Computed values

r2SCAN+rVV10 on r2SCAN geometries run on cobalt interstitial in amorphous HfO2, Fermi level at mid-gap (remark: not checked against measurements; a learned potential made the glass) finished: lowest-energy charge state = 2 e
RPBE//rev-vdW-DF2 run on cyclopentadienyl adsorbates on ruthenium (0001), 1.59 nm² cell (remark: not checked against measurements) finished: average formation energy per adsorbate at a coverage of 0.6 nm⁻², relative to gas-phase CH4 and H2 = 5.51 eV, average formation energy per adsorbate at a coverage of 1.3 nm⁻², relative to gas-phase CH4 and H2 = 5.58 eV, average formation energy per adsorbate at a coverage of 1.9 nm⁻², relative to gas-phase CH4 and H2 = 5.65 eV, average formation energy per adsorbate at a coverage of 2.5 nm⁻², relative to gas-phase CH4 and H2 = 5.80 eV, average formation energy per adsorbate at a coverage of 3.1 nm⁻², relative to gas-phase CH4 and H2 = 6.22 eV, average formation energy per adsorbate at a coverage of 4.4 nm⁻², relative to gas-phase CH4 and H2 = 6.85 eV
binary-encounter-Bethe (BEB) theory on Hartree-Fock orbitals with an ωB97M-V threshold run on gaseous Y(MeCp), name: (methylcyclopentadienyl)yttrium (remark: not checked against measurements; Hartree-Fock's electronic state may differ from DFT's; a ground state's spin is unsure) finished: total electron-impact ionization cross section at the peak = 19.3 Å², electron energy at the ionization cross section maximum = 61 eV
ωB97X-D3(BJ) run on gaseous Hf(NCO)4, name: tetrakis(isocyanato)hafnium finished: zero-point vibrational energy (ZPVE) = 1.446 eV
r2SCAN on r2SCAN+rVV10 geometries run on Ta_Ti substitutional defect at the 180° DW on (100) in tetragonal BaTiO3, with a and b clamped to SrTiO3, charge +1, defect at (0.5, 0.5, 0.5) of the non-polar parent's cell, one defect per 65 Å² of wall, wall moving held flat (remark: not checked against measurements) finished: DW migration barrier, defect-free, same wall area = 0.312 eV
LDA on r2SCAN+rVV10 geometries run on a proton bound to O at the 180° domain wall on (100) in tetragonal BaTiO3, with a and b clamped to SrTiO3, charge +1, defect at (0, 0.5, 0.5) of the non-polar parent's cell, one defect per 65 Å² of wall, wall moving held flat (remark: not checked against measurements; may not be converged with the cell's length) finished: DW migration barrier, defect-free, same wall area = 0.350 eV
r2SCAN+rVV10 run on C2H4 adsorbed on α-cristobalite SiO2(101) with 4.9 single silanols per nm², coverage 0.61 per nm², intact finished: Bader net charge on the adsorbed molecule or its fragments = 0.03 e, E_vac(after adsorption) − E_vac(before adsorption) = -0.16 eV
r2SCAN+rVV10 run on bare (110)-oriented tungsten surface, surface W atom (bonded to H and 10 W; level with the adsorbate-free surface's top heavy atom; one of 3 alike) beside reacted H2 (split into 2 × H (on W)), coverage 0.88 per nm² (remark: other products may be lower) finished: W–H bond length = 2.05 Å, shortest W–W bond = 2.69 Å, largest bond length d(W–W) = 3.16 Å
PBEsol ΔSCF on r2SCAN+rVV10 geometries run on bare Cu(111), surface Cu atom (bonded to 9 Cu, and to F of the adsorbate; level with the adsorbate-free surface's top heavy atom; one of 3 alike) beside reacted ClF (split into F (on Cu) and Cl (on Cu)), coverage 1.14 per nm² (remark: its lab check passed, but had no case like this; other products may be lower) finished: Cu 2p3/2 XPS peak position on a Fermi-referenced binding-energy scale calibrated with one measured line = 932.36 eV, Cu 2p3/2 relative binding energy (substrate line set to zero) = -0.45 eV
PBE0-D3(BJ)/SMD//B3LYP-D4 with no outer waters and a literature proton hydration energy run on aqueous protolysis reaction [Co(NH3)4(H2O)2]³⁺ ⇄ [Co(NH3)4(OH)(H2O)]²⁺ + H⁺ (remark: the same calculation in ωB97M-V/SMD missed its lab check; the method's mean absolute error on like measurements is 4.1 log units) finished: acidity constant pK_a at 25 °C = 2.4
PBEsol on rescaled r2SCAN geometries run on cubic AlNi in Pm-3m, freestanding 1.73-nm-thick (111)-oriented thin film, 21 atomic layers, both faces Al-terminated (remark: this method missed its lab check on elements' work functions) finished: work function = 4.31 eV
r2SCAN meta-GGA run on amorphous In-Ga-Zn oxide (In:Ga:Zn = 5:1:3), O atom (bonded to 4 In; 3.14 Å from the defect) at interstitial H (charge -1; as a hydroxyl; nearest metals Zn at 2.4 Å, In at 2.6 Å, In at 2.7 Å, In at 2.7 Å and In at 2.8 Å) (remark: such values missed their lab check; a learned potential made the glass; it may ionize in a larger cell; metals trap two of the electrons, and in HSE06 such forms are almost never as stable as charge +1; the sign means little, as η is near 1) finished: C_Q (e²qQ/h) of ¹⁷O = 2.65 MHz, quadrupole asymmetry parameter η = 0.97
PBE0-D3(BJ) run on gas-phase reaction SiCl3(OMe) → SiHCl3 + HCHO finished: absolute wavenumber of the transition state's imaginary normal mode = 483 1/cm, C···H separation in the TS structure for the bond undergoing scission = 1.581 Å, Si···O separation in the TS structure for the bond undergoing scission = 2.078 Å, Si-H distance of the forming bond at the TS = 1.557 Å
r2SCAN meta-GGA run on amorphous InGaZnO4 quenched at 270 K/ps, O atom (bonded to 1 In, 2 Ga and 1 Zn; 3.26 Å from the defect) at interstitial H (charge -1; as a hydroxyl; nearest metals Ga at 2.2 Å, Ga at 2.3 Å, Ga at 2.6 Å, Zn at 2.7 Å and Ga at 2.8 Å) (remark: not checked against measurements; a learned potential made the glass; metals trap two of the electrons, and in HSE06 such forms are almost never as stable as charge +1; includes a lasting rearrangement of the glass; without the cell's charged background, about 0.2 eV higher per unit of positive charge; with the core hole its sign may differ) finished: O 1s binding energy shift in the initial-state approximation, relative to the O mean in the pristine film = 0.59 eV, initial-state ΔBE(O 1s) vs. the same atom without the defect = 0.02 eV
r2SCAN+rVV10 run on fluorinated bixbyite In2O3(111), with 10.1 F per nm², band of the In-F stretch of F bonded to two In (4 modes per cell), 1.8 nm² cell (remark: one of several forms of this termination; noisy force constants) finished: bond-parallel Cartesian force constant k_∥ between the two bonded atoms = 8.5 eV/Å²
r2SCAN meta-GGA run on amorphous In-Ga-Zn-O (In:Ga:Zn = 1:1:4), Zn atom (bonded to 4 O; 3.82 Å from the defect) at interstitial H (charge -1; as a hydroxyl; nearest metals Zn at 2.2 Å, Zn at 2.4 Å, Zn at 2.4 Å, Ga at 2.6 Å and In at 2.9 Å) (remark: such values missed their lab check; a learned potential made the glass; it may ionize in a larger cell; metals trap two of the electrons, and in HSE06 such forms are almost never as stable as charge +1; the sign means little, as η is near 1) finished: C_Q (e²qQ/h) of ⁶⁷Zn = 23.7 MHz, quadrupole asymmetry parameter η = 0.94
r2SCAN meta-GGA run on RuAl in Pm-3m, Ti migration by the vacancy mechanism, on Al's site, paired with a vacancy of Al finished: Bader charge on Ti at the saddle point = 1.38 e, m_Ti at the TS = 0.0 Bohr magnetons, transition-state relaxation volume = 2.0 Å3, shortest Ti–Ru separation in the transition-state geometry = 2.34 Å
DLPNO-CCSD(T)/CBS//B3LYP-D4 plus ωB97M-V/SMD solvation run on F⁻-induced Si–N bond scission in Si(OH)3-NH2 (a cluster representing silicon nitride) in water, 3 further explicit waters, etchant at 1 mol/L, associative path (remark: this method missed its lab check; the change with temperature is unreliable; ωB97M-V's Si-N barriers are far below those from measured etch rates) finished: log10 k (Eyring, per bond, k in s⁻¹, 80 °C, 1 M etchant) = 4.0
r2SCAN+rVV10 run on HfO2 (Pca2₁), (001) film at 0% biaxial strain, uniform polarization reversal with the polar and spacer layers swapping roles finished: transition-state cell volume normalised by the number of cation sites = 33.18 Å3, calculated band gap (at the transition state) = 5.30 eV
HSE06 on r2SCAN geometries run on amorphous Ga-Zn-O with Ga:Zn = 1:5, O atom (bonded to 1 Ga and 2 Zn; 3.83 Å from the defect) at an O vacancy (charge 0; the missing O was bonded to 4 Zn; nearest metals Zn at 1.6 Å, Zn at 1.7 Å, Zn at 1.7 Å, Zn at 1.9 Å and Zn at 3.7 Å) (remark: such values missed their lab check; a learned potential made the glass) finished: C_Q (e²qQ/h) of ¹⁷O = -4.57 MHz
PBE0-D3(BJ) run on the gas-phase reaction Al(NMe2)3 → Al(NMe2)2 + NMe2 (remark: not checked against measurements) finished: reaction enthalpy for bond cleavage at 298 K = 364.9 kJ/mol, entropy change of the reaction at 298 K and 1 bar = 206 J/(mol K)
scalar-relativistic r2SCAN run on neutral Br atom interacting with a neutral La atom in vacuum, lowest electronic state found, the interaction energy over the bare nuclei's repulsion (remark: not checked against measurements) finished: interatomic screening function at 0.7 Å separation = 0.0230, interatomic screening function at 0.8 Å separation = 0.0158, interatomic screening function at 0.9 Å separation = 0.0113, interatomic screening function at 1 Å separation = 0.00831
r2SCAN on r2SCAN+rVV10 geometries run on hydrogenated amorphous silicon carbide (a-SiC:H, 42 at.% H, Si40C44H60 cell), one He atom, at one cell's bottleneck, centred 1.83 Å from the nearest atom of the undisturbed glass, closest contact He to H 1.92 Å (remark: not checked against measurements; the glass is a bond-switching model) finished: activation energy for permeation, from the gas phase to the top of the easiest path through the glass = 0.37 eV, percolation barrier for diffusion through the glass, measured from the deepest site = 0.33 eV
rev-vdW-DF2 run on Mo((CH3)3CN)Cl2 adsorbed on Mo(110) (remark: this method missed its lab check; a bond is so stretched that an adsorbate may be little more than its pieces; some starts fell apart, so it may be short-lived) finished: formation energy E_f with respect to solid molybdenum and gaseous CH4, NH3, HCl and H2 = -1.36 eV